The recoil ejection of Cl from the surface of Cl-modified TiN(100) (11.2 Cl nm⁻² added to the bare surface) (outermost Cl coordinated to 1 Ti of the surface, kicked straight out along the normal, lateral cell area 0.71 nm², 0 K) was studied in r²SCAN molecular dynamics (remark: not checked against measurements; the fragment may still share charge with the slab where its flight was stopped), where its threshold recoil energy equals 3.30 eV and its ratio of the threshold recoil energy to the frozen-atom removal energy equals 0.94.
Within DD-PBE0 on r²SCAN geometries, Na_i in amorphous In2O3 (EF = Eg/2 above the VBM) (remark: not checked against measurements; a learned potential made the glass) is found to have a most stable charge state of 1 e.
The (In_Si + Vac_Si) complex in Si (charge -2, spin 1/2, about C2h symmetry, nucleus: Si with 4 Si at 2.35 to 2.36 Å, 3.91 Å from the atom with the most spin, mean of 4 alike) was studied in DD-PBE0 on HSE06 geometries, where its net spin on the atom (in its Voronoi cell) equals 0.015 electrons.
the ionization equilibrium [Pt(OH)3(H2O)3]⁺ ⇌ H⁺ + [Pt(OH)4(H2O)2] in aqueous media was studied in r²SCAN-D4/SMD//B3LYP-D4 with no outer waters and a literature proton hydration energy (remark: the same calculation in ωB97M-V/SMD missed its lab check; the method's mean absolute error on like measurements is 4.0 log units), where its pKa at 25 °C equals 1.5.
Within HSE06 + Boltzmann transport with a constant mean free path, Na2Li5Sn4 (space group R-3m) (r2SCAN structure) (remark: not checked against measurements) is found to have a transverse orbital magnetoresistance Δρ/ρ (averaged over three axes, with field times mean free path at 100 T nm) of 2.9 %, a transverse orbital magnetoresistance Δρ/ρ (averaged over three axes, with field times mean free path at 1000 T nm) of 120 %, a longitudinal orbital magnetoresistance Δρ/ρ (averaged over three axes, with field times mean free path at 100 T nm) of 1.1 % and a longitudinal orbital magnetoresistance Δρ/ρ (averaged over three axes, with field times mean free path at 1000 T nm) of 39 %.
The reaction HF(g) → F(surface) + 1/2 H2(g) on Al(100) slab, initially bare, with F surface coverage of 6.3 atoms per square nanometre (cell area 1.27 nm²) was studied in rev-vdW-DF2//r²SCAN+rVV10 (remark: r2SCAN+rVV10 missed its lab check; a rebuilt layer, which a real surface needn't reach), where its mean reaction energy (from zero up to this coverage) equals -1.81 eV.
Within rev-vdW-DF2, the reaction [CH3][N]1[Si]2[N]([CH3])[C]12[CH3]* → cyclo[C(CH3)N(CH3)SiN(CH3)]* on Ir(111) (remark: this method missed its lab check; an earlier saddle may be higher; further bonds break past the saddle) is found to have an activation barrier from the adsorbed reactant of 1.00 eV.
Within transition-state theory on rev-vdW-DF2//r²SCAN+rVV10, bis(ethylcyclopentadienyl)ruthenium adsorbed on a full inhibitor layer of HCOOH (bound by HCOOH → CHO2* + ½ H2; 7.6 per nm²) on bare (0001) face of ruthenium (A = 1.57 nm², P = 10 Pa) (remark: not checked against measurements; with estimated vibrations) is found to have a log10 of the equilibrium fractional coverage by the intact molecule, ignoring reactions (250 °C) of -7.9.
The ligand transfer F* + BCl3 → Cl* + BFCl2, which hands Cl to a top Al atom (originally bonded to 6 F; already with 1 Cl in place of as many F) on α-AlF3(01-12) at its sixfold site (1.92 nm² cell) was studied in HSE06-D3(BJ)//r²SCAN+rVV10 (remark: not checked against measurements), where its adsorption energy before reaction (negative if bound) equals -0.96 eV.
Os on Si's site in beta-Si3N4 (space group P63/m) (net spin 0 μB at charge 0 and 1 μB at charge -1) was studied in HSE06, where its mass-weighted displacement ΔQ between the charge states (0/-1) equals 2.09 amu^½ Å and its largest displacement of an atom between the charge states (0/-1) equals 0.15 Å.
Within rev-vdW-DF2, the reaction CH2C(O)O* + O* → CHC(O)O* + OH* on the Rh(211) surface (remark: this method missed its lab check) is found to have an activation barrier from the separately adsorbed reactants of 1.41 eV.
e + AlCl2(NC4H8) → NC4H8 + AlCl2+ + 2e (dissociative ionization, gas phase) (ligand: pyrrolidino) was studied in r²SCAN-D4//ωB97X-D3(BJ) (remark: not checked against measurements), where its thermochemical threshold energy at 0 K equals 11.59 eV.
Within transition-state theory on PBEsol with r²SCAN+rVV10's prefactor, a single adatom of W on Cu(100) with one quarter of its top-layer sites taken by Al (remark: not checked against measurements; the adatom is metastable, as it's lower once it enters or rearranges the surface; probably depends on the cell's size; functionals disagree on its spin; the added element's arrangement is assumed; the prefactor is assumed, and may be tenfold off) is found to have a rate per path of exchange with a surface atom (25 °C) of 8.8e+06 s⁻¹, a rate per path of exchange with a surface atom (100 °C) of 1.1e+08 s⁻¹, a rate per path of exchange with a surface atom (250 °C) of 2e+09 s⁻¹ and a rate per path of exchange with a surface atom (400 °C) of 9.7e+09 s⁻¹.
Copper hopping between interstitial positions in HfB2 (space group P6/mmm, No. 191) was studied in optB86b-vdW on r²SCAN geometries (remark: not checked against measurements; may not be converged with the cell's size), where its solution energy at the highest saddle (against bulk Cu) equals 9.81 eV.
the coherent Rh(111)/Ru(0001) interface doped with C (1 solute per 0.75 nm², 1:1 surface unit cell match, twist angle 0°, Ru strain -0.6% and -0.6%) was studied in PBEsol (remark: the same calculation in r2SCAN missed its lab check; an idealized interface, with no sites tried inside the Ru; the conductor would break within itself first), where its Rice-Wang change in the work of separation per solute atom (negative if embrittling) (solute on the Rh fracture surface) equals -0.59 eV.
the isolated neutral Cr–Tc diatomic system (lowest state found, impact parameter b = 0, vs. Ecm) was studied in scalar-relativistic r²SCAN (remark: not checked against measurements; r2SCAN's free Tc atom has a configuration that isn't the lowest in CCSD(T)), where its distance of closest approach (at 1 eV) equals 1.552 Å, its distance of closest approach (at 3 eV) equals 1.485 Å, its distance of closest approach (at 10 eV) equals 1.360 Å, its distance of closest approach (at 30 eV) equals 1.202 Å and its distance of closest approach (at 100 eV) equals 0.991 Å.
Within ωB97M-V/SMD//B3LYP-D4, the aqueous cleavage of the W-O bond of WO2(OH)-OWO2OH (a cluster model of WO3) by HO2⁻ (keeping its O-O bond) (3 further explicit waters, etchant at 1 mol/L, a path on which the metal first binds the new group) (remark: this method missed its lab check; includes the metal's uptake of water; the metal may hold too few waters; forms with a further bridge, which can be much lower, were left out) is found to have an electronic energy of the reactant complex relative to the separated reactants of -166.8 kJ/mol, an electronic energy of the first intermediate relative to the separated reactants (with the bond whole and a new group other than water on the metal) of -169.0 kJ/mol, an electronic energy of the second transition state relative to the separated reactants (H transfer) of -159.3 kJ/mol, an electronic energy of the second intermediate relative to the separated reactants (with the bond whole and a new group other than water on the metal) of -161.5 kJ/mol, an electronic energy of the third transition state relative to the separated reactants (W-O breaks) of -143.0 kJ/mol and an electronic energy of the product complex relative to the separated reactants of -141.9 kJ/mol.
Within HSE06 ΔSCF, an Al atom (bonded to 1 H at 1.61 Å and 4 O at 1.79 to 1.96 Å; bonded to the added H; 1.1 Å into the amorphous Al2O3 from the interface) at interstitial H (charge -1; 2.0 Å into the amorphous Al2O3 from the interface) in a stack of a-ZrO2 on a-Al2O3 (remark: atoms' shifts narrowly missed their lab check; one small model of the interface; includes a wider rearrangement of the stack; the frozen core made Al's shifts 12% off in test molecules) is found to have a core-level Al 2p binding-energy shift (relative to the same atom without the defect) of -1.03 eV.
The etch step *NH + HCl(g) → Cl (on 1 Ga) + *NH-H (HCl splitting its H-Cl bond) on GaN(10-10) surface passivated with one fluorine atom on every top-layer gallium and one hydrogen atom on every top-layer nitrogen (in-plane cell area of 0.99 nm²) was studied in transition-state theory on HSE06-D3(BJ)//r²SCAN+rVV10 (remark: not checked against measurements), where its log10 of the rate of crossing the barrier in s⁻¹ (from the gas at 1 Torr, per free site, 25 °C) equals -23.5, its log10 of the rate of crossing the barrier in s⁻¹ (from the gas at 1 Torr, per free site, 250 °C) equals -12.4, its log10 of the rate of crossing the barrier in s⁻¹ (from the gas at 1 Torr, per free site, 600 °C) equals -6.4, its log10 of the rate constant of crossing the barrier in s⁻¹ (from the adsorbed state, 25 °C) equals -21.7, its log10 of the rate constant of crossing the barrier in s⁻¹ (from the adsorbed state, 250 °C) equals -7.5 and its log10 of the rate constant of crossing the barrier in s⁻¹ (from the adsorbed state, 600 °C) equals 0.0.
monolayer GaS on a polar monolayer of CuInP2S6 (√3×√3 on 1×1 cells, rotated by 30°, the polar layer strained to fit, as the polar layer's dipole switches from away from GaS to toward it) was studied in optB86b-vdW (remark: not checked against measurements), where its change in energy equals -1.48 meV/Å², its change in the electrostatic potential step (vacuum above minus below) equals 0.900 V and its change in the mean electrostatic potential at GaS's atoms relative to the polar layer's equals 0.486 V.
Within ωB97M-V/C-PCM//B3LYP-D4, the breaking of the Si-O bond in a cluster model of SiO2, Si(OH)3-OSi(OH)3, on reaction with NH3 in the aqueous phase (1 M etchant, 3 more waters treated explicitly, associative channel) (remark: this method missed its lab check) is found to have a Gibbs energy barrier at 25 °C (largest rise from the reactants or any minimum reached first) of 100.1 kJ/mol and a log10 of the Eyring rate per bond in s⁻¹ (25 °C, 1 mol/L of etchant) of -4.8.
Within PBEsol, the coincidence interface of Ru(0001) with Al-terminated α-Al2O3(0001) (matched at 3:1 surface cells, rotated by 30°, Al2O3 strained by -1.6% and -1.6%) (remark: not checked against measurements; an idealized interface; its electronic or magnetic state is unsure) is found to have a work of cleaving inside the Ru, leaving its interfacial layer attached of 6.54 J/m².
Within r²SCAN+rVV10//rev-vdW-DF2, the Cl-transfer step from adsorbed WCl2 to the W(110) surface, WCl2* → WCl* + Cl* (remark: this method puts whole depositions too far uphill) is found to have a reaction energy (each species adsorbed separately) of -0.05 eV.
Within r²SCAN-D4/SMD//B3LYP-D4, the aqueous cleavage of the Si-N bond of Si(NHSiH3)2(OH)-NHSiH3 (a cluster model of silicon nitride) by water (helped by F⁻) (3 further explicit waters, etchant at 1 mol/L, associative path) (remark: this method missed its lab check) is found to have a Gibbs energy of the reactant complex relative to the separated reactants (25 °C) of 8.9 kJ/mol, a Gibbs energy of the first transition state relative to the separated reactants (Si-O forms and H transfer, 25 °C) of 86.2 kJ/mol, a Gibbs energy of the first intermediate relative to the separated reactants (adduct, 25 °C) of 67.3 kJ/mol, a Gibbs energy of the second transition state relative to the separated reactants (2 H transfers, 25 °C) of 73.1 kJ/mol, a Gibbs energy of the second intermediate relative to the separated reactants (adduct, 25 °C) of 38.7 kJ/mol and a Gibbs energy of the third transition state relative to the separated reactants (Si-N breaks, 25 °C) of 38.9 kJ/mol.
Within PBE0-D3(BJ) on r²SCAN+rVV10 geometries, the reaction Hf-O + HCl → Hf-Cl + H-O of one molecule with one Hf-O bond in HfSiO4 glass (lowest value found among bonds of this type) (remark: the same calculation in r2SCAN+rVV10 missed its lab check on reaction energies; a learned potential made the glass; the search is unsure in glasses with a metal; the attacked bond doesn't fully break) is found to have a reaction energy (from the free gas and the empty glass, negative if favourable) of -1.44 eV.
Within PBE0-D3(BJ), the gas-phase reaction Cu(hfac)2(AsH3) → Cu(hfac)2 + AsH3 (hfac: hexafluoroacetylacetonato) (remark: this method missed its lab check) is found to have a bond dissociation enthalpy at 298 K of 23.0 kJ/mol and a reaction entropy at 298 K and 1 bar of 109 J/(mol K).
Within transition-state theory on rev-vdW-DF2//r²SCAN+rVV10, the reaction Mo(CO)6 → Mo(CO)5* + CO* at a full inhibitor layer of CF3COOH (bound by CF3COOH → C2OF3* + O* + ½ H2; 3.9 per nm²) on bare (110) face of molybdenum (A = 1.54 nm², P = 10 Pa) (remark: not checked against measurements; from a constrained structure, not a true saddle; the product can fall back, so it assumes a further step that takes 1 s; with estimated vibrations) is found to have a log10 of the net rate per site in s⁻¹, ignoring competing reactions (150 °C) of -17.3, a log10 of the net rate per site in s⁻¹, ignoring competing reactions (250 °C) of -17.0 and a log10 of the net rate per site in s⁻¹, ignoring competing reactions (350 °C) of -16.7.
Within RPBE on r²SCAN geometries, an extra Y atom in amorphous Ta2N (relaxed from the largest voids, mean over sites) (remark: not checked against measurements; a learned potential made the glass; the glass settled further at some sites) is found to have a solution energy (against bulk Y) of 0.27 eV.
ZnO:F (P6₃mc) with [F] = 5.9×10²⁰ cm⁻³ (1.39% of O sites) (regularly spaced neutral dopants, constrained to the pristine r2SCAN cell, no SO coupling) was studied in TASK on r²SCAN geometries (remark: not checked against measurements), where its Fermi level above the conduction band edge (undoped host with as many electrons in jellium) equals 0.793 eV.
The initial uptake of SnCl4 with no inhibitor on bare Si(100), with buckled dimers (p(2×2)) versus dried amorphous SiO2, with strained, exposed Si and 1.4 free OH per nm² (p_precursor = 10 Pa) was studied in transition-state theory on rev-vdW-DF2//r²SCAN+rVV10 (no better than guessing on published processes) (remark: this method missed its lab check on sticking probabilities; first steps on ideal surfaces, not a film's selectivity; one patch of a glass that a learned potential made; the slab has a lower form; this approach missed its lab check on selectivity; uptake on bare Si may be too high), where its log10 of the uptake rate on bare Si over that on dried SiO2 (250 °C) equals 4.4, its log10 of the uptake rate on bare Si over that on dried SiO2 (400 °C) equals 4.3 and its log10 of the uptake rate on bare Si over that on dried SiO2 (550 °C) equals 4.4.
Within PBEsol ΔSCF on r²SCAN+rVV10 geometries, a surface Hf atom (bonded to 6 O, and to O of the adsorbate; 2.3 Å below the adsorbate-free surface's top heavy atom; one of 2 alike) beside intact adsorbed MeCHO on amorphous HfO2 surface with OH at an areal density of 6.7 nm⁻² (surface coverage 0.84 nm⁻²) (remark: its lab check passed, but had no case like this; one small patch, and a learned potential made the glass; its calibration, in a metal, may not carry over; a bond of the surface opens; less sure for a transition metal in a compound) is found to have a core-level Hf 4f7/2 binding energy (from the vacuum level of the adsorbate-free surface, calibrated to one measured line) of 20.57 eV.
Within r²SCAN+rVV10, a substrate-free Hf0.5Zr0.5O2 film 8 cation layers thick, cut parallel to the (111) plane of the monoclinic P21/c crystal (Hf and Zr ordered in alternating planes, 4 × (O → 2 F) per face per 49 Å² surface cell) (remark: not checked against measurements) is found to have a mean bond length of F bound to 1 cation (at the face with the lower vacuum level) of 1.89 Å, a mean Bader charge of F bound to 1 cation (at the face with the lower vacuum level) of -0.66 e, a mean bond length of F bound to 2 cations (at the face with the lower vacuum level) of 2.14 Å, a mean Bader charge of F bound to 2 cations (at the face with the lower vacuum level) of -0.75 e, a mean bond length of F bound to 3 cations (at the face with the lower vacuum level) of 2.25 Å and a mean Bader charge of F bound to 3 cations (at the face with the lower vacuum level) of -0.77 e.